Calculated properties

We ran RPBE on Mg at the Σ3 (112)[1-10] symmetric tilt grain boundary in fcc Cu (one solute atom per 0.63 nm²) (remark: the same calculation in r2SCAN missed its lab check) and found that its segregation energy from a substitutional site in bulk Cu (negative if bound) (most stable site) is -0.29 eV.